Simulation summary

With BEEF-vdW on rev-vdW-DF2 geometries, we obtain for an ordered monolayer of the carboxylic acid C7H5F9O2 (R-COOH → RCOO* + ½ H2, R = 1H,1H,2H,2H-perfluorohexyl) on pristine (111) facet of Ir (1-molecule cell, 2.24 molecules/nm²) (remark: this kind of calculation missed its lab check; such changes were mostly too negative) a ΔΦ of -0.96 eV.